First-principles data

formula	theory	remark	segregation energy relative to the same defect in bulk NiSi2 (negative = favourable) [eV]
diffusion of the pair of substitutional S and a vacancy on Si sites along the Σ5 (210)[001] symmetric tilt grain boundary in fluorite NiSi2	DFT (r2SCAN)	not checked against measurements	-0.99